Computed values

As4O2SSe3 in Cm / SOGGA (remark: doubtful: it includes the strain energy of another functional's geometry) / energy of mixing from As2OS2 and As2OSe2 in the C2/m structure: 1.873 meV/atom